First-principles data

- Si$_{3}$N$_{4}$-on-silicon system with (001) substrate orientation, Si vacancy (charge -2; 9.3 Å into the Si from the interface; nearest its centre are Si at 1.2 Å, Si at 2.1 Å and Si at 2.1 Å) in a stack: PBEsol on HSE06 geometries (remark: atoms' shifts narrowly missed their lab check; one small model of the interface) defect-induced initial-state Si 2p CLS of a single atom at 3.7 Å from the centre of the defect -0.38 eV, defect-induced initial-state Si 2p CLS of a single atom at 3.8 Å from the centre of the defect -0.58 eV, mean initial-state Si 2p core-level shift (CLS) in binding energy due to the defect for 5 atoms at 3.9 Å from its centre -0.59 eV, defect-induced initial-state Si 2p CLS of a single atom at 4.2 Å from the centre of the defect -0.43 eV
- Si4O5N2 on Si(001), Si dangling bond (backed by two N and one O) with added OH (charge 0; 4.2 Å into the amorphous Si4O5N2 from the interface; nearest its centre are O at 0.5 Å, H at 1.0 Å and Si at 1.3 Å) in a stack: PBEsol on HSE06 geometries (remark: atoms' shifts narrowly missed their lab check; one small model of the interface) defect-induced initial-state Si 2p CLS of a single atom at 1.3 Å from the centre of the defect 0.44 eV, defect-induced initial-state O 1s CLS of a single atom at 2.1 Å from the centre of the defect 0.13 eV, defect-induced initial-state N 1s CLS of a single atom at 2.4 Å from the centre of the defect 0.01 eV, defect-induced initial-state O 1s CLS of a single atom at 2.5 Å from the centre of the defect 0.26 eV, defect-induced initial-state N 1s CLS of a single atom at 2.6 Å from the centre of the defect 0.04 eV, defect-induced initial-state Si 2p CLS of a single atom at 2.8 Å from the centre of the defect 0.17 eV